Crystal; Space group; System; Theory; Remark; Substitutional energy [eV]
AlRhRuTi; F-43m; Si on the Al site (Si_Al), 1 out of 8; vdW-DF-cx; doubtful: it includes the strain energy of another functional's geometry; 0.26
CsCl-type CoSi; -; Al on the Co site (Al_Co), 1 out of 16; SevenNet-0 (machine-learned potential); -; 2.18
BaTiO3; Amm2; Gd substituting for Ti, 1 in 8; r²SCAN; -; 2.58
β-O₇Si₂Y₂; C2/m; Ru on the Si site (Ru_Si), 1 out of 6; optB88-vdW; doubtful: it includes the strain energy of another functional's geometry; 7.87
AsCaNNi; P4/nmm; Ba on the Ca site (Ba_Ca), 1 out of 8; GGA-PBEsol; -; 0.83
Hf₂S; P6₃/mmc; Mo on the Hf site (Mo_Hf), 1 out of 16; GGA-PBEsol; -; 1.80
AlAsGa₂Sb₂; Pm; In on the Ga site (In_Ga) (site 1 of 4), 1 out of 8; GGA-PBEsol; -; 0.39
GeMgO₆Sc₂; R3; Zr on the Sc site (Zr_Sc) (site 1 of 2), 1 out of 14; optB86b-vdW; doubtful: it includes the strain energy of another functional's geometry; 2.27
Al₃Mo₄; I4/mmm; W on the Mo site (W_Mo) (next to 6 Al and 8 Mo), 1 out of 20; r²SCAN; -; 0.26
WMoPt2; Pm; Re substituting for Mo (next to 2 Mo, 8 Pt and 2 W), 1 in 8; r²SCAN; -; 0.26
Al₂CaO₄; P2₁/m; Na on the Al site (Na_Al) (site 1 of 2), 1 out of 8; GGA-PBEsol; -; 8.41
Cu₂MgSe₄Sn; I-4; Bi on the Sn site (Bi_Sn), 1 out of 4; HSE; doubtful: it includes the strain energy of another functional's geometry; 1.37
Al₂Ni₆Y₃; Im-3m; Zr on the Y site (Zr_Y), 1 out of 12; GAM; doubtful: it includes the strain energy of another functional's geometry; -0.21
MnNb₃Se₆; P6₃22; I on the Se site (I_Se), 1 out of 24; r²SCAN; -; 0.86
N₂Sc₂Zr; R-3m; Hf on the Sc site (Hf_Sc), 1 out of 14; GGA-PBEsol; -; 0.37
monoclinic CoO₆Pb₂Te; C2/m; Cr on the Co site (Cr_Co), 1 out of 4; r²SCAN; doubtful; -1.34
AgLaMg₂; F-43m; Au on the Mg site (Au_Mg) (next to 4 Ag and 4 Mg), 1 out of 16; r²SCAN+SOC; doubtful: it includes the strain energy of another functional's geometry; -0.33
AgHg2TlS4; I-42m; Cd substituting for Hg, 1 in 8; GGA-PBEsol; -; -0.85
ZrCuGeAs; P4/nmm; Zn substituting for Cu, 1 in 8; MACE-MPA-0 (machine-learned potential); -; 0.31
V4AuC2S; P-6m2; Ti substituting for V (site 2 of 2), 1 in 16; optPBE-vdW; doubtful: it includes the strain energy of another functional's geometry; -0.83
Sn2Ge3Si7; Cm; Al substituting for Ge (next to 2 Ge and 2 Si), 1 in 9; HSE; doubtful: it includes the strain energy of another functional's geometry; 0.60
GeAs2Te4; R-3m; Re substituting for Te (3-fold site), 1 in 16; SOGGA; doubtful: it includes the strain energy of another functional's geometry; 1.89
Mg3Rh3In; R-3m; Cu substituting for Rh, 1 in 12; HSE; -; 1.08
C₄Hf₂Ti₃; C2/m; Si on the C site (Si_C) (next to 1 Hf and 5 Ti), 1 out of 12; HSE; -; 3.05
MgPd₁₄V; P4/mmm; Cu on the Pd site (Cu_Pd) (site 1 of 5), 1 out of 28; r²SCAN+D3(BJ); doubtful: it includes the strain energy of another functional's geometry; 0.04
FeNiSe4; C2/m; Co substituting for Ni, 1 in 6; r²SCAN; doubtful: it includes the strain energy of another functional's geometry; -0.07
Cd₃Hg₂MgS₆; Cm; Au on the Hg site (Au_Hg) (site 1 of 2), 1 out of 6; r²SCAN+rVV10; doubtful: it includes the strain energy of another functional's geometry; 1.51
AgAlO2; P63/mmc; Pb substituting for Ag, 1 in 8; r²SCAN; -; 0.58
rhombohedral AlLaO₃; R-3c; Br on the O site (Br_O), 1 out of 24; MACE-MPA-0 (machine-learned potential); -; 6.74
KLi₂NaS₂; P4mm; Ba on the K site (Ba_K), 1 out of 4; r²SCAN+D3(BJ); -; 0.72
Cd₂O₆WZn; P2₁/c; In on the Zn site (In_Zn), 1 out of 4; SG4; doubtful: it includes the strain energy of another functional's geometry; 0.54
ilmenite CdO₃Sn; -; Ru on the Cd site (Ru_Cd), 1 out of 8; HSE; doubtful: it includes the strain energy of another functional's geometry; 2.44